InTiI4 [#12]
functional: r2SCAN+U+rVV10
electron effective mass along b: 1.5 m_0

LaPuN3 [#2]
functional: r2SCAN meta-GGA
electron effective mass at 13° from [011]: 1.1 m_0
electron effective mass at 17° from [11−1]: 1.4 m_0
electron effective mass at 15° from [1−11]: 3.2 m_0

RbCo2PdBr8 [P-1]
functional: r2SCAN+U+rVV10
electron mass 6° off the a-axis: 3.3 m_0
effective electron mass at 14° to the b* axis: 18 m_0
electron effective mass at 14° from [1−1−1]: 24 m_0

BaBiBSe4 [#12]
functional: r2SCAN+rVV10
electron effective mass along b: 0.20 m_0
electron effective mass at 4° from [10−1]: 7.1 m_0
me* (28° from c*): 15 m_0

C11H11NO2 [P21]
functional: r2SCAN+rVV10
electron effective mass along b: 4.4 m_0
electron effective mass at 10° from [10−1]: 45 m_0

Tl3La2ScS6 [#12]
functional: r2SCAN+rVV10
electron mass 5° off the a-axis: 0.68 m_0
electron effective mass along b: 0.91 m_0
me* (5° from c*): 1.8 m_0

arsenious sulfide [#12]
functional: r2SCAN+rVV10
electron effective mass along b: 0.18 m_0
electron effective mass at 6° from [101]: 1.4 m_0
electron effective mass at 15° from [10−1]: 2.8 m_0

NaAgV2O4F4 [#13]
functional: r2SCAN meta-GGA
electron effective mass along [001]: 9.4 m_0
electron effective mass along b: 19 m_0

Zn2SnF6 [P-31m]
functional: r2SCAN meta-GGA
in-plane (ab) electron effective mass: 0.59 m_0
electron effective mass along [001]: 0.52 m_0

Rb3AgO3 [P-1]
functional: r2SCAN meta-GGA
electron effective mass at 11° from [01−1]: 5.6 m_0
electron effective mass at 9° from [1−10]: 29 m_0

Sr2SmNbO6 [#14]
functional: r2SCAN meta-GGA
electron effective mass along b: 0.78 m_0
electron mass 3° off the a-axis: 0.93 m_0
me* (3° from c*): 1.2 m_0

TlNiAu2O6 [#15]
functional: r2SCAN+U
electron effective mass at 11° from [101]: 1.6 m_0
electron effective mass along b: 3.2 m_0
conduction-band effective mass at 26° from the c axis: 5.7 m_0

Ba9Sc2Si6O24 [#148]
functional: r2SCAN meta-GGA
in-plane (ab) electron effective mass: 2.7 m_0
electron effective mass along [001]: 3.6 m_0

C5H4BrClCuN [P21/c]
functional: r2SCAN+rVV10
electron effective mass along b: 3.9 m_0
electron mass 19° off the a-axis: 40 m_0

CuAl(SO4)2Cl·14H2O [#2]
functional: r2SCAN+rVV10
electron effective mass at 7° from [110]: 6.9 m_0
electron effective mass at 8° from [1−10]: 9.7 m_0

SrCa(CO3)2 [#15]
functional: r2SCAN meta-GGA
me* (16° from c*): 1.3 m_0
electron effective mass along b: 2.6 m_0
electron mass 16° off the a-axis: 2.9 m_0

RbCu2PuBr6 [#148]
functional: r2SCAN+rVV10
in-plane (ab) electron effective mass: 21 m_0

K3CmSi2O7 [#194]
functional: r2SCAN meta-GGA
in-plane (ab) electron effective mass: 0.60 m_0
electron effective mass along [001]: 0.52 m_0

NaCa2Al4(CO3)4(OH)8Cl [#129]
functional: r2SCAN+rVV10
in-plane (ab) electron effective mass: 0.64 m_0
electron effective mass along [001]: 0.70 m_0

GaVO4 [Pnc2]
functional: r2SCAN meta-GGA
me*[100]: 4.1 m_0
electron effective mass along b: 4.2 m_0
electron effective mass along [001]: 7.3 m_0

Sr2CoPoO6 [P21/c]
functional: r2SCAN+U
electron effective mass along b: 0.53 m_0
me* (10° from c*): 0.66 m_0
electron mass 10° off the a-axis: 0.72 m_0

NaNbAs2O7 [#1]
functional: r2SCAN meta-GGA
electron effective mass at 12° from [110]: 2.3 m_0
electron effective mass at 10° from [1−10]: 5.8 m_0
me* (5° from c*): 15 m_0

Na3MnCr3O8 [#166]
functional: r2SCAN+U
in-plane (ab) electron effective mass: 1.7 m_0
electron effective mass along [001]: 3.3 m_0

La2YNpO8 [#10]
functional: r2SCAN meta-GGA
me*[100]: 1.3 m_0